Q: What does r²SCAN give for WRh<sub>4</sub>Pt<sub>4</sub> (I4/mmm, tetragonal)?
A: The a is 8.203 Å, the lattice parameter c is 3.906 Å, the crystal density is 17.38 g/cm³, the average nearest-neighbor distance is 2.703 Å and the shortest interatomic distance is 2.686 Å.

Task: estimate the r2SCAN+D3(BJ)+SOC result for a Sb<sub>Si</sub> center in MgPtSi (Pnma, orthorhombic) (1 in 16).
Answer: density of states within about 0.4 eV of the Fermi energy 0.283 states/eV per atom

Task: estimate the SOGGA result for ordered Zr<sub>0.5</sub>Ti<sub>0.5</sub>SiTe (P4mm, tetragonal).
Answer: volume per atom 19.1 Å3/atom

Q: What does GGA-PBEsol give for a Mg<sub>V</sub> center in tetragonal ZnV<sub>2</sub>O<sub>4</sub> (1 in 8)?
A: The substitution energy E<sub>sub</sub> is -1.30 eV.

Q: What does r²SCAN give for a neutral As interstitial in InGa3P2As2 (R3m) (48-atom cell, from the pure elements)?
A: The E<sub>f</sub> is 3.47 eV.

Q: What does optPBE-vdW give for Pd substituting for Ni in Fe3NiN (Pm-3m) (1 in 8)?
A: The density of states within about 0.4 eV of the Fermi energy is 1.171 states/eV per atom, the spin polarisation near the Fermi level is -36.88 %, the total spin magnetic moment of the cell is 52.06 μB and the largest single-site spin moment (m<sub>max</sub>) is 2.057 μB.

Task: estimate the r²SCAN result for HfNiGe<sub>2</sub> (P2<sub>1</sub>/m, monoclinic).
Answer: density of states within about 0.4 eV of the Fermi energy 0.310 states/eV per atom

Q: What does DFT-LDA give for a neutral C interstitial in ZrCr6P4 (P-6m2) (33-atom cell, from the pure elements) (remark: doubtful: it includes the strain energy of another functional's geometry)?
A: The E<sub>f</sub> is 1.71 eV.

Q: What does HSE give for a (1 1 0)-oriented TiVRuSn surface (F-43m, cubic) (11.1 Å film)?
A: The magnetic moment per atom is 0.75 μB/atom.

Q: What does MACE-MPA-0 (machine-learned potential) give for a Co<sub>Nb</sub> center in NbRh (P4/mmm, tetragonal) (1 in 16)?
A: The substitution energy E<sub>sub</sub> is 0.30 eV.

Task: estimate the DFT-LDA result for an Ag<sub>Mg</sub> center in Ba<sub>2</sub>MgGa<sub>7</sub> (P-4m2, tetragonal) (1 in 4) (remark: doubtful: it includes the strain energy of another functional's geometry).
Answer: substitution energy E<sub>sub</sub> 0.21 eV

Task: estimate the HSE03 result for Ga substituting for Zn (12-fold site) in Sc2Cu2Zn3 (C2/m) (1 in 12).
Answer: density of states within about 0.4 eV of the Fermi energy 0.497 states/eV per atom